formula & case & functional & remark & non-dissociative adsorption energy (negative if bound) [eV] \\
\hline
methyl-functionalized amorphous SiO2 (model of SiOCH) with 2.8 Si-CH3/nm² and 1.4 OH/nm² & (1-ethyl-1,4-cyclohexadiene)(ethylbenzene)ruthenium adsorbed on a full inhibitor layer of bis(dimethylamino)dimethylsilane (bound by SiMe2(NMe2)2 + H* → SiC4H12N* + C2H7N; 0.7 per nm²), surface cell area 1.45 nm² & ωB97M-V//r2SCAN+rVV10 & not checked against measurements; one patch of a glass that a learned potential made; the slab may have a lower form & -0.83 \\